Calculated properties

formula & space group & system & theory & remark & result \\
\hline
amorphous mixed oxide of indium, gallium and zinc in the atomic proportions 10:1:1 & - & O atom (bonded to 3 In at 2.06 to 2.18 Å) (the higher in coupling of 2 such), defect-free, quenched sample 1 & LAK on r2SCAN geometries & such values missed their lab check; a learned potential made the glass & ¹⁷O quadrupolar coupling constant C_Q 5.43 MHz \\
an O vacancy in amorphous In-Ga-Zn oxide (In:Ga:Zn = 2:1:2) & - & 161-atom sample no. 4 & HSE06 (relaxed in HSE06) + transition-state theory with r2SCAN prefactors & a learned potential made the glass; not checked against measurements; corrected for the glass's own relaxation & Arrhenius activation energy of the defect diffusivity (q = +2, 100–400 °C) 1.46 eV; lg(D0 / cm² s⁻¹), charge state +2, Arrhenius fit over 100–400 °C -1.3 \\
[TaO(NH₃)(OH)₃(H₂O)] in aqueous solution & - & distorted octahedral, singlet & ωB97M-V/SMD//B3LYP-D4 with no outer waters & - & Ta charge in Knizia's intrinsic atomic orbital scheme 1.88 e; intrinsic atomic orbital charge on the ammonia ligand 0.23 e; total IAO partial charge of the H₂O ligand 0.13 e; IAO group charge averaged over the hydroxide ligands -0.48 e; partial charge of the oxo oxygen in the intrinsic atomic orbital basis -0.81 e; IAO charge on the most positive H 0.432 e \\
protolytic elimination of HCl from MoCl₄ + CH₃OH to form Mo(CH₃O)Cl₃ in the gas phase & - & - & r2SCAN-D4//ωB97X-D3(BJ) & the same calculation in ωB97M-V missed its lab check on transition metals' reaction enthalpies & reaction enthalpy ΔHr (298 K) 13.7 kJ mol⁻¹ \\
[Co(C₂H₃N₃)(H₂O)₅]²⁺(aq) + C₂H₃N₃(aq) ⇌ [Co(C₂H₃N₃)₂(H₂O)₄]²⁺(aq) + H₂O & - & ligand, in any protonation state: 1,2,4-triazole & PBE0-D3(BJ)/SMD//B3LYP-D4 with no outer waters & the same calculation in ωB97M-V/SMD missed its lab check; the method's mean absolute error on like measurements is 8.8 log units & decadic logarithm of the complexation constant at 25 °C -0.1 \\
theta-Al₂O₃ & - & defect pair of F at the O position and an O vacancy, in its lowest form at each charge & DFT-r2SCAN & not checked against measurements & relaxation volume for q = +1, EF at the VBM -0.8 Å3; defect relaxation volume in charge state +1 at EF = E_CBM 6.4 Å3; ∂E^f/∂ε_biax, (001) plane, tensile ε > 0, q = +1, EF = VBM 48 meV/%; strain derivative of the defect formation energy under uniaxial tension along [100], charge state +1, Fermi level at the VBM -14 meV/% \\
gas-phase reaction SiCl3OH → SiCl2OH + Cl & - & - & r2SCAN-D4//PBE0-D3(BJ) & not checked against measurements & heat of reaction, ΔH, at 298 K 454.4 kJ mol⁻¹ \\
rutile TiO2 with 1 Zr for Ti in 8 formula units & - & (110) film clamped to the lattice of IrO2, space group P1, the ideal rutile cell's axes a ≤ b & r2SCAN+rVV10 & not checked against measurements; for one orientation of the dopants & lattice constant a 4.510 Å; b-axis lattice constant 4.511 Å; cell parameter along the c axis 3.161 Å; V_cell/Z 32.15 Å3; greatest deviation of any interaxial angle from 90° 0.3 ° \\
InGaZnO₄ (amorphous) & - & Zn atom (bonded to 4 O at 1.91 to 2.07 Å), defect-free, quenched sample 8 & r2SCAN with semicore states & such values missed their lab check; a learned potential made the glass & ⁶⁷Zn quadrupolar coupling constant C_Q 34.5 MHz \\
isolated neutral Pd–Hf atom pair & - & lowest electronic state found, head-on collision, by centre-of-mass energy & scalar-relativistic CCSD(T) & not checked against measurements; lacks spin-orbit coupling, which matters here & minimum internuclear distance at a collision energy of 1 eV 1.799 Å; minimum internuclear distance at a collision energy of 3 eV 1.728 Å; minimum internuclear distance at a collision energy of 10 eV 1.587 Å; minimum internuclear distance at a collision energy of 30 eV 1.401 Å \\
gas-phase reaction SnMe3(NHEt) → SnMe3(NH2) + C2H4 & - & - & transition-state theory on CCSD(T)//PBE0-D3(BJ) & not checked against measurements & lg(k∞/s⁻¹) at T = 200 °C -15.5; lg(k∞/s⁻¹) at T = 300 °C -10.4; lg(k∞/s⁻¹) at T = 400 °C -6.9 \\
ZB InAs & - & Be at the In position, with the pure elements as reservoirs & rev-vdW-DF2 with HSE06 band edges & not checked against measurements & E_form (EF at midgap) 0.44 eV; lowest-formation-energy charge state at midgap -1 e \\
AlN & P63mc & wurtzite structure, in shear on (0001) along [1-100], other stresses relaxed & DFT-r2SCAN & - & deformation energy (1.4% strain in shear) 0.8 meV per atom; deformation energy (3.5% strain in shear) 4.9 meV per atom; deformation energy (7% strain in shear) 19.4 meV per atom; deformation energy (10.5% strain in shear) 42.9 meV per atom; deformation energy (14% strain in shear) 74.4 meV per atom; deformation energy (17.5% strain in shear) 112.9 meV per atom \\
a shorted capacitor of wurtzite Al0.67Sc0.33N (0001) between Ru(0001) electrodes & - & 6 cation planes thick, ordered alloy with zigzag chains of the rarer cation, hcp Ru strained to fit the film, abrupt single-domain model & LDA on r2SCAN+rVV10 geometries & the same calculation in r2SCAN+rVV10 missed its lab check; the film is so thin that its interfaces distort its middle; includes any change in the interface's bonding & change in the interfacial barrier EC − EF on ferroelectric switching (P away from minus toward the electrode) -0.47 eV \\
gaseous Ti(OH) & - & name: hydroxotitanium & ωB97X-D3(BJ) & a ground state's spin is unsure & zero-point energy EZP 0.310 eV \\
alpha-quartz SiO2 & P3221 & interstitial N & DFT-r2SCAN & the spin is unsure; a lower state may be missing & unpaired electron count at charge +3 0.0; unpaired electron count at charge +2 1; unpaired electron count at charge +1 0.0; unpaired electron count at charge 0 1; unpaired electron count at charge -1 0.0; unpaired electron count at charge -3 0.0 \\
amorphous indium-gallium oxide (1:5 In:Ga) & - & Ga atom (bonded to 5 O; 3.23 Å from the defect) at interstitial H (charge -1; as H on metal; nearest metals Ga at 1.7 Å, In at 2.0 Å, Ga at 3.1 Å, Ga at 3.2 Å and Ga at 3.2 Å) & DFT-r2SCAN & such values missed their lab check; a learned potential made the glass; usually not the lowest form at this charge; includes a lasting rearrangement of the glass & C_Q (e²qQ/h) of ⁷¹Ga -19.5 MHz; ηQ 0.61 \\
insertion BCl₃(g) + SiCl₂(g) → BCl₂SiCl₃(g) & - & - & ωB97M-V//ωB97X-D3(BJ) & this method missed its lab check on activation energies & ΔH‡ (298 K, singlet path, vs. separated reactants) 5.3 kJ mol⁻¹ \\
Ga₂O₃ (amorphous) & - & O atom (neighbours Ga at 1.84 Å (which has 4 O), Ga at 1.87 Å (4 O), Ga at 2.01 Å (5 O)), defect-free, quenched sample 4 & r2SCAN ΔSCF & not checked against measurements; a learned potential made the glass & O 1s binding energy relative to the average for oxygen in the defect-free film 0.15 eV \\
the sublimation Be(BH4)2(s) → Be(BH4)2(g) & - & chain structure, space group I41cd, 8 formula units per primitive cell & rev-vdW-DF2 & this method missed its lab check on differences between like compounds; this functional's sublimation energies depend on the pseudopotentials & sublimation energy at 0 K without ZPE 82.2 kJ mol⁻¹; latent heat of sublimation at 298 K 75.9 kJ mol⁻¹ \\
La(Zr) substitutional point defect at the 180° domain wall with (010) wall plane in FE orthorhombic Pca2_1 ZrO₂ & - & with the tetragonal pattern reversed and the polar layers in register, which is locally Pbca, charge -1, defect at (0, 0, 0) of the non-polar parent's cell, one defect per 54 Å² of wall, wall moving with oxygen crossing the cation plane & HSE06 on r2SCAN+rVV10 geometries & not checked against measurements & clean-wall barrier for an equal wall area 0.768 eV \\
the gas-phase reaction [Sn(OtBu)2]2 → 2 Sn(OtBu)2 & - & - & a collision-limit estimate on ωB97M(2)//PBE0-D3(BJ) & not checked against measurements & upper bound on log10(k∞/s⁻¹) at 200 °C 2.3; upper bound on log10(k∞/s⁻¹) at 300 °C 5.5; upper bound on log10(k∞/s⁻¹) at 400 °C 7.8 \\
gas-phase reaction SeBr2 + NH3 → SeBr(NH2) + HBr & - & - & transition-state theory on CCSD(T)//PBE0-D3(BJ) & not checked against measurements; the barrier from the reactants' complex may be much higher & log10 of the effective first-order rate constant in s⁻¹ for 100 Pa of coreactant at 200 °C -1.3; log10 of the effective first-order rate constant in s⁻¹ for 100 Pa of coreactant at 300 °C -0.7; log10 of the effective first-order rate constant in s⁻¹ for 100 Pa of coreactant at 400 °C -0.3 \\
the gas-phase dissociative electron attachment e⁻ + InMeF(dmp) → InMeF + dmp⁻ & - & dmp: 3-dimethylaminopropyl & ωB97M-V//ωB97X-D3(BJ) & not checked against measurements & thermochemical onset at 0 K 3.35 eV \\
HF₂⁻-induced splitting of the Si–N bond of the water-solvated silicon nitride cluster Si(OH)₂F-NHSiH₃ & - & 3 further explicit waters, etchant at 1 mol/L, associative path & ωB97M-V/C-PCM//B3LYP-D4 & this method missed its lab check & relative free energy of the product complex (PC) at 25 °C, with the sum of the isolated reactants set to zero -38.9 kJ mol⁻¹ \\
amorphous mixed oxide of indium, gallium and zinc in the atomic proportions 2:1:1 & - & O atom (bonded to 1 In, 1 Ga and 1 Zn; 1.76 Å from the defect) at interstitial H (charge -1; as a hydroxyl; nearest metals In at 2.5 Å, In at 2.7 Å, Zn at 2.8 Å, Zn at 2.8 Å and In at 2.9 Å) & DFT-r2SCAN & such values missed their lab check; a learned potential made the glass; the structure isn't a minimum in HSE06; metals trap two of the electrons, and in HSE06 such forms are almost never as stable as charge +1; includes a lasting rearrangement of the glass; the sign means little, as η is near 1 & ¹⁷O quadrupolar coupling constant C_Q 4.38 MHz; ηQ 0.94 \\
hydrogenated amorphous SiC with 42 atomic percent hydrogen (simulated as Si₄₀C₄₄H₆₀) & - & reaction Si-C + HF → Si-F + H-C of one molecule with one Si-C bond, at one 1.91 Å bond picked for a low product, with the attacked Si bonded to 1 H and 3 C, and the leaving C to 1 H and 3 Si at angles of 101°, 103° and 131° to the bond & PBE0-D3(BJ) on r2SCAN+rVV10 geometries & the same calculation in r2SCAN+rVV10 missed its lab check on reaction energies; the glass is a bond-switching model & ΔrE relative to the infinitely separated molecule and glass, negative if exoergic -1.96 eV \\
gas-phase dissociation Al(allyl)Me2 → AlMe2 + allyl & - & - & r2SCAN-D4//ωB97X-D3(BJ) & not checked against measurements & ΔE_diss(0 K) 2.68 eV \\
the gas-phase reaction V(NtBu)(OtBu)3 → V(NtBu)(OtBu)2 + OtBu & - & - & r2SCAN-D4//PBE0-D3(BJ) & not checked against measurements & bond dissociation enthalpy at 298 K 367.3 kJ mol⁻¹ \\
the gas-phase dissociation VO2F → VOF + O & - & - & r2SCAN-D4//ωB97X-D3(BJ) & not checked against measurements & ΔE_diss(0 K) 6.13 eV \\
reaction Rh(CH2CHCH2)(CO)2(g) + 3 (CH3)2NNH2(g) → Rh(s) + 3 CH3NCH2(g) + 3 HCN(g) + 2 CO(g) + 11/2 H2(g) & - & - & optB88-vdW//rev-vdW-DF2 & this method missed its lab check, putting depositions too far uphill & ZPE-uncorrected reaction energy (electronic energies only) 6.13 eV; reaction free energy at 200 °C with each gas at 1 bar -1.86 eV; reaction free energy at 300 °C with each gas at 1 bar -3.19 eV; reaction free energy at 400 °C with each gas at 1 bar -4.53 eV \\
clean TiN(100) surface & - & reaction [C4H10O3P]* + Mo(cht)(CO)3 → [C4H10O3P]Mo(cht)(CO)2* + CO (Mo(cht)(CO)3 = tricarbonyl(cycloheptatriene)molybdenum) at a full inhibitor layer of butylphosphonic acid (bound by BuPO3H2 → PC4H10O3* + ½ H2; 5.6 per nm²), less one molecule per cell,, 1.78 nm² cell, gas at 10 Pa & transition-state theory on r2SCAN+rVV10 & not checked against measurements; a higher saddle may lie on the way; a spectator ligand has slipped on or left its metal; its electronic state is in doubt; with estimated vibrations & lg(r_net / s⁻¹) per site, competing pathways excluded, T = 150 °C -36.9; lg(r_net / s⁻¹) per site, competing pathways excluded, T = 250 °C -30.5; lg(r_net / s⁻¹) per site, competing pathways excluded, T = 350 °C -26.1 \\